With rev-vdW-DF2 on r2SCAN+rVV10 geometries, we obtain for isolated In atom on a suspended pristine InSe monolayer (remark: the same calculation in r2SCAN+rVV10 missed its lab check; may not be converged) an energy at the penetration transition state, referenced to the free atom of 0.56 eV.

With LDA on r2SCAN+rVV10 geometries, we obtain for a wurtzite-phase AlN (0001) layer between two grounded Ti-terminated TiN (111) contacts (8 cation planes thick, rock-salt TiN strained to fit the film, abrupt single-domain model, with 2/3 N added for each outermost cation at its top interface, polarized toward the top interface) (remark: not checked against measurements) an Ez in the film (+z along the out-of-plane polarization) of 4.3 MV/cm.

With PBEsol on r2SCAN geometries, we obtain for Sc incorporated on the Ti sublattice (Sc_Ti) in AlTi2N [P63/mmc, #194] (remark: not checked against measurements) a dissolution energy of Sc with elemental bulk Sc and Ti as reference states of 0.32 eV.

With GGA-PBEsol, we obtain for the band of the antisymmetric N-C stretch of CH3 bonded to N (mixed with the rock of CH3 bonded to N; the higher in wavenumber of 2 such; 2 modes per cell) at the reacting site after the step O-Mo(NMe2)3* → O-MoH(NMe2)2* + MeN=CH2 (earlier: Mo(NMe2)4 binds at O-H and loses NMe2 as HNMe2) on hydroxylated (101) face of α-cristobalite SiO2 with 4.9 OH nm⁻² present as single silanols (cell area 1.6 nm²) (remark: not checked against measurements; the product may have lower forms) an infrared intensity I⊥ (per cell, field perpendicular to the surface plane) of 12 km/mol.

Calculations on an O atom (bonded to 1 In, 1 Ga and 1 Zn; 3.96 Å from the defect) at interstitial H (charge +1; as a hydroxyl; nearest metals Zn at 2.3 Å, Ga at 2.4 Å, In at 2.6 Å, Ga at 3.0 Å and In at 3.0 Å) in amorphous In-Ga-Zn oxide (In:Ga:Zn = 3:2:1) with r²SCAN (remark: such values missed their lab check; a learned potential made the glass; the sign means little, as η is near 1) yield an electric quadrupole coupling constant C_Q of the O-17 nucleus of -3.88 MHz and an EFG tensor asymmetry of 0.97.

With binary-encounter-Bethe (BEB) theory on G0W0 levels//ωB97X-D3(BJ), we obtain for gaseous Y(MeCp)2 (name: bis(methylcyclopentadienyl)yttrium) (remark: not checked against measurements) a 50 eV total electron ionisation (EI) cross-section of 35.3 Å², a 70 eV total electron ionisation (EI) cross-section of 36.4 Å², a 100 eV total electron ionisation (EI) cross-section of 34.7 Å², a 200 eV total electron ionisation (EI) cross-section of 26.9 Å², a 500 eV total electron ionisation (EI) cross-section of 15.5 Å² and a 1000 eV total electron ionisation (EI) cross-section of 9.33 Å².

With ωB97M-V/SMD//B3LYP-D4, we obtain for the second transition state in the aqueous cleavage of the Hf-O bond of Hf(OH)3-OY(OH)2(H2O) (a cluster model of doped or mixed HfO2) by HF with H3O⁺ (3 further explicit waters, etchant at 1 mol/L, its parts already together, a path on which the metal first binds the new group; at this point: H transfer) a Hf-O Wiberg bond order (bond to the leaving group) of 0.30, an intrinsic atomic orbital (IAO) charge on the Hf center of 1.76 e and a charge of the departing O atom in the intrinsic atomic orbital basis of -0.71 e.

Calculations on an O atom (bonded to 4 Zn; 3.53 Å from the defect) at interstitial H (charge -1; as a hydroxyl; nearest metals Zn at 2.3 Å, Zn at 2.5 Å, Zn at 2.5 Å, Zn at 2.6 Å and Ga at 2.9 Å) in amorphous In-Ga-Zn oxide (In:Ga:Zn = 1:1:4) with r²SCAN (remark: not checked against measurements; a learned potential made the glass; it may ionize in a larger cell; metals trap two of the electrons, and in HSE06 such forms are almost never as stable as charge +1; includes a lasting rearrangement of the glass; without the cell's charged background, about 0.2 eV higher per unit of positive charge; with the core hole its sign may differ) yield an initial-state O 1s core-level binding energy shift relative to the O average in the defect-free film of 0.08 eV and an initial-state contribution to the O 1s binding energy shift, referenced to the same atom with no defect present of 0.17 eV.

Calculations on the Ga-Ta pair (Ga_Zr–Ta_Zr) in monoclinic ZrO2 (in the q = 0 charge state) with r²SCAN (remark: such values missed their lab check) yield an oxygen 1s initial-state core-level shift (CLS) in binding energy with respect to the pristine crystal, for the one atom with the lower value among 2 inequivalent types 3.0 Å from the center of the defect of -0.11 eV, an initial-state O 1s core-level shift (CLS, binding-energy scale) from pristine bulk for one atom in the shell 3.0 Å from the defect center, higher in value of the shell's 2 site classes of 0.31 eV, an oxygen 1s initial-state core-level shift (CLS) in binding energy with respect to the pristine crystal, for the one atom with the lower value among 2 inequivalent types 3.2 Å from the center of the defect of -0.15 eV, an initial-state O 1s core-level shift (CLS, binding-energy scale) from pristine bulk for one atom in the shell 3.2 Å from the defect center, higher in value of the shell's 2 site classes of 0.14 eV, an O 1s EB(defective) − EB(pristine) in the initial-state picture for an atom 3.8 Å from the defect centre of 0.23 eV and an O 1s EB(defective) − EB(pristine) in the initial-state picture for an atom 3.9 Å from the defect centre of -0.18 eV.

With DD-RSH-CAM, we obtain for P incorporated on the Mg sublattice (P_Mg) in ordered Mg0.75Cd0.25Te [P-43m, #215] (ordered alloy) a ZPL energy for hole capture by the 0 charge state of 1.83 eV, a relaxation energy for hole capture in charge state 0 of 0.87 eV, a mean phonon energy ħω for hole capture at q = 0 of 23 meV, a S (Huang–Rhys, lower bound) for h⁺ capture at q = 0 of 37.9, a classical activation energy for non-radiative capture of a hole by the defect with charge 0 of 0.26 eV and an Eem (radiative h⁺ capture, initial charge 0) of 0.95 eV.

Calculations on the N-H pair (N_B–H_i) in h-BN [P63/mmc, #194] (S = 1/2 center of roughly Cs symmetry in charge state 0, lattice constants from experiment) with PBEsol on HSE06 geometries yield a N↑ − N↓ summed over all B atoms of 0.18 electrons, a N↑ − N↓ summed over all H atoms of 0.01 electrons and a N↑ − N↓ summed over all N atoms of 0.80 electrons.

With optB86b-vdW, we obtain for monolayer ZrSSe on monolayer SnS2, S-Zr-Se from the bottom, in the stacking halfway between AbC AbC and AbC BcA (stacking order: bottom → top, anions: uppercase, in-plane lattices: strained to match) (remark: not checked against measurements; sensitive to the choice of valence shells) an E − E(AbC AbC) of 24.33 meV per unit cell and an interlayer spacing d (between the facing atomic planes) of 3.074 Å.

Calculations on a Zn atom (neighbours O at 1.94, 1.97 and 2.20 Å; H at 1.61 Å; nearest metal Zn at 2.76 Å; 1.61 Å from the defect) at interstitial H (charge -1; as H on metal; nearest metals Zn at 1.6 Å, In at 1.9 Å, Zn at 2.7 Å, Zn at 3.0 Å and Zn at 3.1 Å) in a-In-Zn-O (cation ratio In:Zn = 1:3) with r²SCAN (remark: such values missed their lab check; a learned potential made the glass; usually not the lowest form at this charge) yield a QCC C_Q for Zn-67 of 27.4 MHz and an EFG tensor asymmetry of 0.32.

With r²SCAN, we obtain for cation–anion codoped Pca2₁ Hf0.5Zr0.5O2 (La on 6.25% of cation sites, H on 3.12% of anion sites) (unstressed, disorder represented by a single Hf15Zr15La2O62H2 quasirandom cell) (remark: not checked against measurements) a Hill bulk modulus, BH of 199 GPa and a polycrystalline shear modulus in the Hill approximation of 103 GPa.

With RPBE, we obtain for Rh (fcc) sigma-7 (321)[-111] symmetric tilt grain boundary with Zn solute (one solute per 0.81 nm² of boundary area) (remark: the same calculation in r2SCAN missed its lab check) a ΔE_seg for the most stable segregation site, bulk Rh substitutional reference (negative = attractive) of -0.14 eV.

With HSE06 on r2SCAN geometries, we obtain for an O atom (bonded to 1 In and 2 Zn; to 1 In and 3 Zn without the defect; 3.42 Å from the defect) at an O vacancy with one H 2.4 Å away (charge -1; as H on metal; the missing O was bonded to 2 In, 1 Ga and 1 Zn; the metals nearest to the vacant site are In at 1.7 Å, Ga at 1.9 Å, Zn at 2.3 Å, In at 2.6 Å and Zn at 3.4 Å) in amorphous 1:3:6 indium-gallium-zinc oxide (remark: such values missed their lab check; a learned potential made the glass; it may ionize in a larger cell; metals trap two of the electrons, and in HSE06 such forms are almost never as stable as charge +1) an electric quadrupole coupling constant C_Q of the O-17 nucleus of 4.95 MHz.

Calculations on gaseous Mg(EtCp)F (name: (ethylcyclopentadienyl)fluoromagnesium) with r2SCAN-D4//ωB97X-D3(BJ) (remark: not checked against measurements) yield a first vertical ionization energy of 8.60 eV, a first adiabatic ionization energy of 8.23 eV, an AEA of 0.31 eV and a vertical detachment energy of the anion of 1.03 eV.

Calculations on Sc diffusing by the vacancy mechanism in Al3Ti [I4/mmm, #139] (substituting for Al, as a complex with a vacant Al site) with optB86b-vdW on r2SCAN geometries (remark: the same calculation in r2SCAN missed its lab check; an upper bound) yield an extrinsic diffusion activation energy (fixed vacancy concentration) of 0.90 eV.

Calculations on Si(OEt)4 adsorbed on aminated monoclinic HfO2(001), with 3.8 bridging NH2 and 3.8 bridging OH per nm² (coverage 0.95 per nm², intact) with r2SCAN+rVV10 (remark: the surface is metastable, as it has a lower form) yield a Bader charge on the adsorbate (net, positive for electron loss) of 0.02 e and an E_vac(after adsorption) − E_vac(before adsorption) of -0.18 eV.

Calculations on a bilayer of WSiGeN4 (N-Ge-N-W-N-Si-N from the bottom) on MoSi2N4 in AbBcBbA BcCaCcB stacking (stacking order: bottom → top, anions: uppercase, in-plane lattices: strained to match) with LDA (remark: not checked against measurements) yield an interlayer spacing d (between the facing atomic planes) of 2.907 Å, an electrostatic potential offset between vacuum plateaus (top minus bottom) of 682.3 mV, an interlayer shear mode (SM) frequency for rigid layers of 16.8 cm⁻¹ and an ω_LBM (rigid layers) of 25.6 cm⁻¹.

With ωB97M-V//ωB97X-D3(BJ), we obtain for the gas-phase protolysis YCp3 + N2H4 → Y(NH2NH)Cp2 + CpH (remark: this method missed its lab check on transition metals' reaction enthalpies) a reaction enthalpy ΔHr (298 K) of 46.9 kJ mol⁻¹, a ΔrG(100 °C, 1 bar) of 30.7 kJ mol⁻¹, a ΔrG(200 °C, 1 bar) of 26.6 kJ mol⁻¹, a ΔrG(300 °C, 1 bar) of 22.4 kJ mol⁻¹ and a ΔrG(400 °C, 1 bar) of 18.2 kJ mol⁻¹.

Calculations on the reaction Ge-Se + HCl → Ge-Cl + H-Se of one molecule with one Ge-Se bond in amorphous-phase GeSe2 (for one 2.4 Å Ge–Se bond selected for low product energy, attacked Ge coordinated by 4 Se, leaving Se by 2 Ge, Ge–Se–Ge angle 79°) with rev-vdW-DF2 on r2SCAN+rVV10 geometries (remark: barely checked against measurements; a learned potential made the glass; probably about 0.2 eV too low, to judge by coupled cluster on molecules; the highest of 3 saddles) yield a relative TS energy ΔETS (w.r.t. the gas-phase reactant and guest-free glass) of 0.33 eV and an activation barrier ΔE‡ referenced to the molecule's most stable precursor state at the bond of 0.76 eV.

Calculations on a free-standing wire, 1.52 nm across and running along [100], of AlSc [Pm-3m, #221] (modeled as a periodic Al16Sc16 cell of 32 atoms) with r²SCAN (remark: not checked against measurements; magnetic here, unlike the bulk, perhaps spuriously) yield an energy per atom relative to the bulk crystal at 0 K of 0.492 eV/atom and an excess energy normalized by the nominal surface area at 0 K of 1.56 J/m2.

With optB86b-vdW, we obtain for a bilayer of GaSe-type GaInSe2 (Se-Ga-In-Se from the bottom) on SnSe2 in AbC BaaB stacking (stacking order: bottom → top, anions: uppercase, in-plane lattices: strained to match) (remark: not checked against measurements) an electrostatic potential offset between vacuum plateaus (top minus bottom) of -207.6 mV, an interlayer shear mode (SM) frequency for rigid layers of 14.3 cm⁻¹ and an ω_LBM (rigid layers) of 24.3 cm⁻¹.

Calculations on CH3CH(CH3)OH* → CH3C(CH3)OH* + H* on Mo(110) already carrying 2.9 × 10¹⁴ (CH3)3CN/cm² (surface cell area 1.75 nm²) with harmonic transition-state theory on RPBE//rev-vdW-DF2 (remark: may be too fast, as any rise to the separated fragments isn't counted; the reactant is unbound in this method, so this means little) yield a log10(k1/s⁻¹), forward step, T = 200 °C of -5.6, a log10(k1/s⁻¹), forward step, T = 300 °C of -2.5 and a log10(k1/s⁻¹), forward step, T = 400 °C of -0.4.

With optB88-vdW//rev-vdW-DF2, we obtain for NiCl adsorbed on Ni/Si-terminated NiSi(111) precovered with 5.2 I per nm² (1.16 nm² cell) (remark: the same calculation in rev-vdW-DF2 missed its lab check on clean surfaces; the layer rearranges into a higher form than its reference, and a lower one may exist) a formation energy referenced to solid Ni and gas-phase HCl and H2 of -1.28 eV and a change in adsorption energy relative to the clean surface (positive = weaker binding) of 0.63 eV.

With ωB97M-V//ωB97X-D3(BJ), we obtain for the gas-phase ion-pair formation e⁻ + MnCp(CO)2(NCMe) → MnCp(CO)2⁻ + MeCN⁺ + e⁻ (NCMe: acetonitrile) (remark: not checked against measurements; the double hybrid and the other functionals disagree) a thermodynamic threshold energy at 0 K of 11.71 eV.

Calculations on atomic O on the N-terminated ε-TaN(10-11) surface (1.2 O atoms per nm², energetically preferred site) with r2SCAN+rVV10 on rescaled rev-vdW-DF2 geometries (remark: the same calculation in rev-vdW-DF2 missed its lab check on pure metals) yield an energy change on adsorbing one oxygen atom from gaseous H2O, leaving H2 in the gas phase (negative if energy is released) of -2.43 eV.

With DD-r2SCAN, we obtain for an interstitial Ta atom (Ta_i) in wurtzite GaN [P63mc, #186] (total magnetization (μB): 0 for q = +5, 1 for q = +4) (remark: the same atoms are lower as another defect; an unsure charge correction; such barriers missed their lab check, and real ones can be far lower) a nonradiative electron capture barrier in the Marcus approximation, charge state +5 before capture of 1.39 eV, a classical hole capture barrier at charge +4 from the configuration coordinate diagram of 0.00 eV and a Marcus hole-capture barrier, q = +4 of 0.00 eV.

With LAK on r2SCAN geometries, we obtain for an O vacancy with one H 2.3 Å away (charge 0; as H on metal; the missing O was bonded to 3 In; the metals nearest to the vacant site are In at 1.9 Å, In at 2.1 Å, In at 2.2 Å, In at 2.9 Å and In at 3.3 Å) in a-In-Zn-O (cation ratio In:Zn = 5:1) (remark: not checked against measurements; a learned potential made the glass; it may ionize in a larger cell; this form is never the stable one in HSE06) an RMS field spread σB of the whole In, Ga and H EPR hyperfine pattern about its center of gravity of 165.3 mT, an rms EPR linewidth ΔB_rms (whole pattern, In, Ga and H hyperfine structure, top-contributing nucleus left out) of 111.8 mT and a spin delocalization (participation ratio, fraction of the ~170-atom cell) of 0.070.

Calculations on an interstitial As atom (As_i) in zinc-blende ZnS (using elemental reference phases for the atomic chemical potentials) with r2SCAN with HSE06 band edges + a polaron self-interaction correction (remark: a lower state may be missing; not checked against measurements) yield a ΔHf (EF = E_VBM + Eg/2) of 4.26 eV and a q minimizing the formation energy E_f(q) at EF = Eg/2 above the VBM of 0.00 e.

With r²SCAN, we obtain for an O atom (bonded to 2 Ga and 1 Zn; 3.89 Å from the defect) at interstitial H (charge -1; as a hydroxyl; nearest metals Zn at 2.5 Å, Ga at 2.7 Å, In at 2.7 Å, Zn at 2.7 Å and In at 2.9 Å) in amorphous 3:1:1 indium-gallium-zinc oxide (remark: such values missed their lab check; a learned potential made the glass; it may ionize in a larger cell; metals trap two of the electrons, and in HSE06 such forms are almost never as stable as charge +1) an electric quadrupole coupling constant C_Q of the O-17 nucleus of 5.77 MHz and an EFG tensor asymmetry of 0.30.